DFT results

Si, C_i–H_i, charge 0, C1 symmetry, local vibrational mode: the 6th highest of 7
functional: DFT-r2SCAN
¹²C→¹³C isotope shift of the harmonic frequency for the defect's C atom: -2.6 cm⁻¹

gas-phase silylation Pt(MeCp)(CH3)3 + SiH4 → Pt(MeCp)(SiH3)(CH3)2 + CH4
functional: ωB97M-V on a saddle from the learned potential OrbMol-v2
remark: not checked against measurements; DFT didn't confirm this saddle
singlet TS electronic energy with respect to the isolated reactants: 137.5 kJ mol⁻¹

diamond-cubic Ge (Fd-3m), vacancy of Ge next to a vacancy of Ge, at the measured lattice, charge -1, spin 1/2, about Cs symmetry, nucleus: Ge with 4 Ge at 2.45 to 2.50 Å, 4.48 Å from the atom with the most spin, mean of 2 alike
functional: DFT-HSE06
remark: this charge is never the stable one; may be spin-contaminated; the isotropic part lacks core polarization
⁷³Ge principal hyperfine coupling constant of smallest magnitude: -9.65 MHz
intermediate-magnitude principal value of the ⁷³Ge hyperfine tensor: -10.3 MHz
germanium-73 hyperfine interaction along the principal axis of strongest coupling: -16.7 MHz

HfO2 in the polar orthorhombic Pca2_1 structure with V replacing 12.5% of the cations and 3.12% of the cation sites left empty for charge compensation, stress-free, one quasi-random Hf27V4O64 cell, uniform polarization reversal through the tetragonal structure
functional: DFT (LDA)
remark: not checked against measurements; the tetragonal structure is distorted
ferroelectric switching barrier: 98.7 meV per formula unit
ΔE between final and initial polarization states, E_final − E_initial, with dopants kept on their original sites: 45.3 meV per formula unit
half of the polarisation reversal 2P_s along the c-axis: 48.5 μC cm⁻²